- Al3Hf (I4/mmm, #139), unsupported (112) film with a thickness of 0.47 nm, made, TiAl3-type structure, 2-atomic-layer film: PBEsol on rescaled r2SCAN geometries (remark: not checked against measurements) energy ΔE above the bulk crystalline phase (T = 0 K) 0.680 eV/atom, effective surface energy γ_eff at 0 K (excess energy per nominal area) 1.51 J/m^2
- IrSi (Pnma, #62), unsupported Ø 0.86 nm nanowire with [001] axial orientation, made, 26-atom Ir13Si13 repeat unit: PBEsol on rescaled r2SCAN geometries (remark: not checked against measurements) energy ΔE above the bulk crystalline phase (T = 0 K) 0.994 eV/atom, effective surface energy γ_eff at 0 K (excess energy per nominal area) 2.44 J/m^2
- Ni2Si (Pnma, #62), unsupported Ø 0.81 nm nanowire with [100] axial orientation, made, 24-atom Ni16Si8 repeat unit: r2SCAN meta-GGA (remark: not checked against measurements; partly reconstructed from the ideal cut) energy ΔE above the bulk crystalline phase (T = 0 K) 0.774 eV/atom, effective surface energy γ_eff at 0 K (excess energy per nominal area) 2.36 J/m^2
- Ta (Im-3m, #229), unsupported (111) film with a thickness of 2.96 nm, made, 31-layer slab: RPBE on rescaled r2SCAN geometries (remark: not checked against measurements) energy ΔE above the bulk crystalline phase (T = 0 K) 0.201 eV/atom, effective surface energy γ_eff at 0 K (excess energy per nominal area) 2.59 J/m^2
- IrAl (Pm-3m, #221), unsupported Ø 2.44 nm nanowire with [100] axial orientation, made, 104-atom Al52Ir52 repeat unit: PBEsol on rescaled r2SCAN geometries (remark: not checked against measurements) energy ΔE above the bulk crystalline phase (T = 0 K) 0.361 eV/atom, effective surface energy γ_eff at 0 K (excess energy per nominal area) 2.63 J/m^2
- ScAl (Pm-3m, #221), unsupported (100) film with a thickness of 2.87 nm, made, 17 atomic planes, top and bottom surfaces terminated by aluminum: PBEsol on rescaled r2SCAN geometries (remark: not checked against measurements) excess energy with respect to bulk at 0 K with metallic aluminum as the reference for surplus atoms 0.104 eV/atom, nominal-area surface energy γ (0 K, excess atoms at the chemical potential of bulk Al metal) 1.27 J/m^2
- Nb3Al (Pm-3n, #223), unsupported (100) film with a thickness of 0.72 nm, made, 5-layer slab, Al/Nb-terminated on both sides: RPBE on rescaled r2SCAN geometries (remark: not checked against measurements) excess energy with respect to bulk at 0 K with metallic aluminum as the reference for surplus atoms 0.539 eV/atom, nominal-area surface energy γ (0 K, excess atoms at the chemical potential of bulk Al metal) 1.73 J/m^2
- Ni2Al3 (P-3m1, #164), unsupported Ø 0.47 nm nanowire with [10-10] axial orientation, made, 9-atom Al5Ni4 repeat unit: r2SCAN meta-GGA (remark: not checked against measurements; partly reconstructed from the ideal cut; magnetic here, unlike the bulk, perhaps spuriously) excess energy with respect to bulk at 0 K with metallic nickel as the reference for surplus atoms 1.487 eV/atom, nominal-area surface energy γ (0 K, excess atoms at the chemical potential of bulk Ni metal) 2.09 J/m^2